First-principles data

compound & space group & system & theory & remark & highest zone-center phonon frequency [cm-1] \\
\hline
C$_{6}$H$_{22}$Br$_{4}$N$_{2}$Sn & P$\bar{1}$ & at 3 GPa & PET-MAD-S 1.6+D3(BJ) (machine-learned potential) & without LO-TO splitting & 3248 \\
TaMo$_{2}$O$_{8}$ & C2/m & - & MACE-MPA-0 (machine-learned potential) & without LO-TO splitting & 869 \\
ZnFe$_{2}$Se$_{4}$ & C2/m & - & PET-OMat-S (machine-learned potential) & doubtful: it relaxed to a cell whose proportions differ from the given one's by over 8%; without LO-TO splitting & 264 \\
Sn8S5SeTe2 & P2/m & - & MACE-MPA-0 (machine-learned potential) & without LO-TO splitting & 213 \\
GaAl$_{3}$P$_{3}$Sb & R3m & - & DFT (PBEsol) & without LO-TO splitting & 410 \\
YAu$_{3}$Si$_{2}$ & P6/mmm & - & DFT-LDA & without LO-TO splitting & 341 \\
Ti$_{2}$VPd$_{12}$ & I4/m & - & SevenNet-0 (machine-learned potential) & without LO-TO splitting & 187 \\
TaRuCu2 & Pmmn & - & SevenNet-l3i5 (machine-learned potential) & without LO-TO splitting & 230 \\